Simulation summary

compound; space group; theory; result
Al₂MoO₆; P4₂/mnm; r2SCAN+U; "volume expansion upon Li insertion 11.9 %; average Li insertion potential vs. Li metal 2.33 V; ΔE vs. competing phases (Li-filled host) 141 meV per atom; lithium uptake in atoms per formula unit 2; avg. E_bind per interstitial Li atom 2.33 eV"
ZnCoFe4O8; F-43m; r2SCAN+U; "volume expansion upon Li insertion 2.0 %; average Li insertion potential vs. Li metal 1.81 V; ΔE vs. competing phases (Li-filled host) 61 meV per atom; avg. E_bind per interstitial Li atom 1.81 eV"